First-principles data

[rev-vdW-DF2//r²SCAN+rVV10] amorphous Si₃N₄ functionalized with NH₂ (4.3/nm²) and NH (4.3/nm²), etch step (*N)2Si(OH)2 + H2O(g) → (*N)Si(OH)3 + *NH (H2O breaking the Si-N back bond; once the site has reacted with 1 H2O), reacting Si: initial d(Si-O) = 1.63, 1.66 Å, d(Si-N) = 1.75, 1.79 Å, 1.75 Å bond broken, 1.16 nm² supercell (remark: not checked against measurements; one patch of a glass that a learned potential made; one site of one small amorphous model; the surface is metastable, as it has a lower form): reactant adsorption energy (negative if bound) = -0.54 eV, reaction energy E_rxn of product formation at the best site located, referenced to infinitely separated reactants = -1.15 eV
[rev-vdW-DF2//r²SCAN+rVV10] Cl-terminated Si(111), reaction GeCl2(g) + Cl* → GeCl3* (insertion in a surface bond) at a surface Si atom, simulation cell of area 1.15 nm² (remark: not checked against measurements): reactant adsorption energy (negative if bound) = -0.30 eV, ΔE from reactants at infinite separation to product = 0.58 eV
[r²SCAN+rVV10] H-passivated GaN(0001), reaction AlCl3(g) + H* → AlCl2* + HCl(g) (exchange with a surface group; the molecule's Cl atom bonds to the surface group's H atom, and the rest of the molecule stays on the surface) at a surface Ga atom, fractional H surface coverage 0.75, slab supercell with 1.05 nm² surface area per side (remark: not checked against measurements): adsorption energy before reaction (negative if bound) = -1.65 eV, reaction energy from separated reactants to separated products = 0.03 eV, energy of the adsorbed products relative to the separated reactants, before desorption = -0.73 eV, desorption energy E_des (gaseous product) = 0.76 eV
[HSE06-D3(BJ)//r²SCAN+rVV10 with a ωB97M-V cluster correction] otherwise H-covered Ge(001)-2×1, reaction SiH2Cl2(g) → SiH2Cl* + Cl* (dissociative adsorption; SiH2Cl goes to the Ge atom and Cl to the Si atom) at the two atoms of one dimer (bare Ge and bare Si), 2.56 nm² cell (remark: not checked against measurements): adsorption energy before reaction (negative if bound) = -0.51 eV, overall reaction energy, from the separated reactants to the product = -2.13 eV
[HSE06-D3(BJ)//r²SCAN+rVV10] hydroxylated α-cristobalite SiO₂(101) with 4.9 single silanols per nm², reaction Hf-O-H* + Zr(NMe2)4 → Hf-O-Zr(NMe2)3* + HNMe2 (next cycle's ligand exchange; following O-H* + HfCl4 → O-HfCl3* + HCl and then O-HfCl3* + H2O → O-HfCl2(OH)* + HCl and then O-HfCl2(OH)* + H2O → O-HfCl(OH)2* + HCl and then O-HfCl(OH)2* + H2O → O-Hf(OH)3* + HCl; the grafted Hf is bonded to one O and one OH of the surface), surface supercell of 1.63 nm² (remark: not checked against measurements): adsorption energy before reaction (negative if bound) = -2.03 eV, reaction energy from separated reactants to separated products = -1.50 eV, best-site reaction energy including product desorption, from separated reactants to separated products (best of the sites found) = -1.72 eV, energy of the adsorbed products relative to the separated reactants, before desorption = -2.81 eV, desorption energy E_des (gaseous product) = 1.32 eV
[ωB97M-V//r²SCAN+rVV10] fluorinated monoclinic HfO2(-111), with 18.3 F per nm², ligand transfer F* + AlCl(CH3)2 → CH3* + AlFCl(CH3), which hands CH3 to a top Hf atom (originally bonded to 5 F and 3 O; already with 1 CH3 in place of as many F), 1.31 nm² cell (remark: not checked against measurements; the starting surface has a lower form; the surface is metastable, as it has a lower form): adsorption energy before reaction (negative if bound) = -1.54 eV, overall reaction energy for the lowest-energy surface structure found, separated reactants to separated products = 0.82 eV
[HSE06-D3(BJ)//r²SCAN+rVV10] otherwise H-covered diamond(111), reaction C2H2(g) → C2H2* (addition to dangling bonds; one C atom bonds to each site) at two neighbouring top atoms (bare C and bare C), 0.88 nm² cell (remark: not checked against measurements; a structure isn't fully relaxed; its electronic state is in doubt): adsorption energy before reaction (negative if bound) = -0.19 eV, overall reaction energy, from the separated reactants to the product = -4.65 eV
[HSE06-D3(BJ)//r²SCAN+rVV10] otherwise H-covered 4H-SiC(11-20), reaction Al(CH3)3(g) → Al(CH3)2* + CH3* (dissociative adsorption; Al(CH3)2 goes to the C atom and CH3 to the Si atom) at two bonded surface atoms (bare Si and bare C), 1.07 nm² cell (remark: not checked against measurements): adsorption energy before reaction (negative if bound) = -1.08 eV, overall reaction energy, from the separated reactants to the product = -3.57 eV
[ωB97M-V//r²SCAN+rVV10] surface-fluorinated α-Al₂O₃(0001), 15.3 F nm⁻², ligand transfer F* + AlCl(CH3)2 → Cl* + AlF(CH3)2, which hands Cl to a top Al atom (originally bonded to 3 O and 3 F), cell area 1.37 nm² (remark: not checked against measurements): adsorption energy before reaction (negative if bound) = -0.43 eV, overall reaction energy for the lowest-energy surface structure found, separated reactants to separated products = 0.85 eV
[RPBE//r²SCAN+rVV10] bare GaP(001)(2×4) mixed-dimer surface, reaction Ga(CH3)3(g) → Ga(CH3)2* + CH3* (dissociative adsorption; Ga(CH3)2 goes to the P atom and CH3 to the Ga atom) at the two atoms of one dimer (bare Ga and bare P), surface supercell of 2.36 nm² (remark: not checked against measurements): adsorption energy before reaction (negative if bound) = -0.15 eV, overall reaction energy, from the separated reactants to the product = -0.68 eV
[r²SCAN+rVV10] clean (111) surface of platinum, etch step SF6(g) → 3 F (each on 1 Pt) + SF3 (near the surface, with no covalent bond to it), where the SF3 is held as a cation (SF6 breaking its S-F bond), cell area 1.07 nm² (remark: not checked against measurements; its electronic state is in doubt): adsorption energy before reaction (negative if bound) = -0.32 eV, reaction energy ΔEr from the isolated reactants to the product = -0.32 eV
[HSE06-D3(BJ)//r²SCAN+rVV10] bare amorphous InGaZnO4, etch step PF3(g) → F (on 1 In and 1 Zn) + PF2 (on 1 O) (PF3 breaking its P-F bond), 1.16 nm² cell (remark: not checked against measurements; one patch of a glass that a learned potential made): reactant adsorption energy (negative if bound) = -0.63 eV, energy of the product state with respect to the non-interacting reactants = -1.39 eV
[r²SCAN+rVV10] β-ZrF4(100), ligand transfer F* + AlCl(CH3)2 → Cl* + AlF(CH3)2, which hands Cl to a top Zr atom (originally bonded to 6 F), 1.54 nm² cell (remark: not checked against measurements): adsorption energy before reaction (negative if bound) = -1.79 eV, reaction energy from the separated reactants to the separated products = 0.04 eV, ΔE from separated reactants to adsorbed products, prior to desorption = -1.73 eV, desorption energy of the product molecule = 1.77 eV
[r²SCAN+rVV10] H-covered In0.5Ga0.5P(001)-2×2, reaction AsH3(g) + H* → AsH2* + H2(g) (exchange with a surface group; the molecule's H atom bonds to the surface group's H atom, and the rest of the molecule stays on the surface) at a surface P atom, one H on each dimer, 1.28 nm² cell (remark: not checked against measurements; one random arrangement of the alloy): adsorption energy before reaction (negative if bound) = -0.33 eV, reaction energy from separated reactants to separated products = 0.41 eV, energy of the adsorbed products relative to the separated reactants, before desorption = 0.37 eV, desorption energy E_des (gaseous product) = 0.04 eV
[HSE06-D3(BJ)//r²SCAN+rVV10] H-passivated AlN(0001), reaction AlCl3(g) + H* → AlCl2* + HCl(g) (exchange with a surface group; the molecule's Cl atom bonds to the surface group's H atom, and the rest of the molecule stays on the surface) at a surface Al atom, fractional H surface coverage 0.75, slab supercell with 1.00 nm² surface area per side (remark: not checked against measurements): adsorption energy before reaction (negative if bound) = -3.33 eV, reaction energy from separated reactants to separated products = -0.76 eV, energy of the adsorbed products relative to the separated reactants, before desorption = -1.11 eV, desorption energy E_des (gaseous product) = 0.35 eV
[HSE06-D3(BJ)//r²SCAN+rVV10] clean Si0.25Ge0.75(001)-2×1, strained to the lattice of Si (−3.0%), reaction GeH4(g) → GeH3* + H* (dissociative adsorption) at the two atoms of one dimer (bare Si and bare Si), 2.36 nm² cell (remark: not checked against measurements; one random arrangement of the alloy): adsorption energy before reaction (negative if bound) = -0.53 eV, E_rxn at the most stable site found (product vs. separated reactants) = -2.38 eV